Computed values

Task: estimate the r²SCAN+rVV10 result for Al$_{4}$CaSe$_{7}$ in #31.
Answer: field gradient Vzz (Ca) -1.76 ×10²¹ V/m², field gradient's asymmetry (Ca) 0.64, quadrupole coupling size (Ca) 1.74 MHz and highest NQR line (Ca) 0.357 MHz

Q: What does r²SCAN+U give for FeAcPb$_{2}$O$_{6}$ in #146?
A: The field gradient Vzz (Fe) is 0.61 ×10²¹ V/m², the field gradient's asymmetry (Fe) is 0.02, the field gradient Vzz (Ac) is 9.00 ×10²¹ V/m² and the field gradient's asymmetry (Ac) is 0.00.

Task: estimate the DFT-r2SCAN result for Ce3CuSnS7 in P63.
Answer: field gradient Vzz (Cu) 7.91 ×10²¹ V/m², field gradient's asymmetry (Cu) 0.00, quadrupole coupling size (Cu) 42.1 MHz, highest NQR line (Cu) 21.0 MHz, field gradient Vzz (Sn) -2.74 ×10²¹ V/m² and field gradient's asymmetry (Sn) 0.00

Task: estimate the r²SCAN+rVV10 result for Al$_{2}$K$_{3}$P$_{3}$ in #11.
Answer: field gradient Vzz (Al) -2.07 ×10²¹ V/m², field gradient's asymmetry (Al) 0.65, quadrupole coupling size (Al) 7.34 MHz and highest NQR line (Al) 2.06 MHz

Q: What does DFT-r2SCAN give for AuAg$_{3}$Ca$_{3}$ in #148?
A: The field gradient Vzz (Ca) is -1.03 ×10²¹ V/m², the field gradient's asymmetry (Ca) is 0.48, the quadrupole coupling size (Ca) is 1.02 MHz, the highest NQR line (Ca) is 0.213 MHz, the field gradient Vzz (Ag) is 7.36 ×10²¹ V/m² and the field gradient's asymmetry (Ag) is 0.33.

Task: estimate the DFT-r2SCAN result for Cu$_{3}$Rh$_{2}$Mg$_{3}$ in #47.
Answer: field gradient Vzz (Rh) -3.01 ×10²¹ V/m² and field gradient's asymmetry (Rh) 0.86

Q: What does DFT-r2SCAN give for In$_{2}$Co$_{2}$Zr$_{3}$ in #65?
A: The field gradient Vzz (Co) is 2.56 ×10²¹ V/m², the field gradient's asymmetry (Co) is 0.78, the quadrupole coupling size (Co) is 26.0 MHz, the highest NQR line (Co) is 5.22 MHz, the field gradient Vzz (In) is -10.0 ×10²¹ V/m² and the field gradient's asymmetry (In) is 0.07.

Task: estimate the r²SCAN+U result for CrP2O7 in P21/c.
Answer: field gradient Vzz (Cr) 8.70 ×10²¹ V/m², field gradient's asymmetry (Cr) 0.13, quadrupole coupling size (Cr) 31.5 MHz and highest NQR line (Cr) 15.8 MHz

Q: What does DFT-r2SCAN give for CeYBiO2 in I4mm?
A: The field gradient Vzz (Y) is 5.76 ×10²¹ V/m², the field gradient's asymmetry (Y) is 0.00, the field gradient Vzz (Bi) is -59.4 ×10²¹ V/m², the field gradient's asymmetry (Bi) is 0.00, the quadrupole coupling size (Bi) is 606 MHz and the highest NQR line (Bi) is 101 MHz.

Task: estimate the DFT-r2SCAN result for Sn$_{2}$PdBa in #166.
Answer: field gradient Vzz (Ba) 0.77 ×10²¹ V/m², field gradient's asymmetry (Ba) 0.00, quadrupole coupling size (Ba) 4.38 MHz, highest NQR line (Ba) 2.19 MHz, field gradient Vzz (Pd) 2.77 ×10²¹ V/m² and field gradient's asymmetry (Pd) 0.00

Q: What does DFT-r2SCAN give for AlMn$_{6}$Ge in #123?
A: The field gradient Vzz (Al) is -0.59 ×10²¹ V/m², the field gradient's asymmetry (Al) is 0.10, the quadrupole coupling size (Al) is 2.07 MHz, the highest NQR line (Al) is 0.621 MHz, the field gradient Vzz (Ge) is 2.61 ×10²¹ V/m² and the field gradient's asymmetry (Ge) is 0.41.

Task: estimate the DFT-r2SCAN result for WBi$_{14}$O$_{24}$ in #1.
Answer: field gradient Vzz (W) 6.75 ×10²¹ V/m² and field gradient's asymmetry (W) 0.54

Task: estimate the DFT-r2SCAN result for La2AgAu3 in Fmmm.
Answer: field gradient Vzz (Ag) 14.3 ×10²¹ V/m² and field gradient's asymmetry (Ag) 0.01

Q: What does DFT-r2SCAN give for In$_{2}$MgSrBa$_{2}$ in #26?
A: The field gradient Vzz (Sr) is 3.77 ×10²¹ V/m², the field gradient's asymmetry (Sr) is 0.16, the quadrupole coupling size (Sr) is 27.8 MHz, the highest NQR line (Sr) is 4.63 MHz, the field gradient Vzz (Mg) is -0.56 ×10²¹ V/m² and the field gradient's asymmetry (Mg) is 0.53.

Q: What does DFT-r2SCAN give for IrCa$_{2}$SrO$_{5}$ in #71?
A: The field gradient Vzz (Sr) is 4.05 ×10²¹ V/m², the field gradient's asymmetry (Sr) is 0.69, the quadrupole coupling size (Sr) is 29.9 MHz, the highest NQR line (Sr) is 4.78 MHz, the field gradient Vzz (Ca) is 1.88 ×10²¹ V/m² and the field gradient's asymmetry (Ca) is 0.83.

Q: What does DFT-r2SCAN give for Al$_{3}$Ni$_{12}$Nb in #123?
A: The field gradient Vzz (Nb) is 1.36 ×10²¹ V/m², the field gradient's asymmetry (Nb) is 0.00, the quadrupole coupling size (Nb) is 10.5 MHz and the highest NQR line (Nb) is 1.75 MHz.

Q: What does r²SCAN+U+rVV10 give for CrOF in Cmcm?
A: The field gradient Vzz (Cr) is 1.32 ×10²¹ V/m², the field gradient's asymmetry (Cr) is 0.12, the quadrupole coupling size (Cr) is 4.79 MHz, the highest NQR line (Cr) is 2.40 MHz, the field gradient Vzz (O) is 1.95 ×10²¹ V/m² and the field gradient's asymmetry (O) is 0.79.

Task: estimate the DFT-r2SCAN result for FeNi2Rh3 in Cmmm.
Answer: field gradient Vzz (Fe) -2.45 ×10²¹ V/m² and field gradient's asymmetry (Fe) 0.03

Task: estimate the DFT-r2SCAN result for Zr$_{3}$HfSi$_{4}$ in #6.
Answer: field gradient Vzz (Hf) -3.29 ×10²¹ V/m², field gradient's asymmetry (Hf) 0.55, quadrupole coupling size (Hf) 268 MHz and highest NQR line (Hf) 55.6 MHz

Task: estimate the DFT-r2SCAN result for SnCo$_{4}$Ti$_{3}$ in #123.
Answer: field gradient Vzz (Co) 0.53 ×10²¹ V/m², field gradient's asymmetry (Co) 0.38, quadrupole coupling size (Co) 5.39 MHz, highest NQR line (Co) 1.14 MHz, field gradient Vzz (Sn) 2.09 ×10²¹ V/m² and field gradient's asymmetry (Sn) 0.00

Q: What does DFT-r2SCAN give for YCu2AlSi in I4mm?
A: The field gradient Vzz (Y) is 1.89 ×10²¹ V/m², the field gradient's asymmetry (Y) is 0.00, the field gradient Vzz (Cu) is 1.65 ×10²¹ V/m², the field gradient's asymmetry (Cu) is 0.26, the quadrupole coupling size (Cu) is 8.76 MHz and the highest NQR line (Cu) is 4.43 MHz.

Q: What does DFT-r2SCAN give for Bi2InS4F in C2/m?
A: The field gradient Vzz (Bi) is -27.8 ×10²¹ V/m², the field gradient's asymmetry (Bi) is 0.50, the quadrupole coupling size (Bi) is 284 MHz, the highest NQR line (Bi) is 46.4 MHz, the field gradient Vzz (In) is -10.8 ×10²¹ V/m² and the field gradient's asymmetry (In) is 0.08.

Q: What does DFT-r2SCAN give for LiAlS$_{2}$O$_{8}$ in #12?
A: The field gradient Vzz (Li) is -0.22 ×10²¹ V/m², the field gradient's asymmetry (Li) is 0.17, the quadrupole coupling size (Li) is 0.217 MHz, the highest NQR line (Li) is 0.109 MHz, the field gradient Vzz (Al) is -1.15 ×10²¹ V/m² and the field gradient's asymmetry (Al) is 0.52.

Q: What does DFT-r2SCAN give for WZrSi in #62?
A: The field gradient Vzz (Si) is -1.17 ×10²¹ V/m² and the field gradient's asymmetry (Si) is 0.27.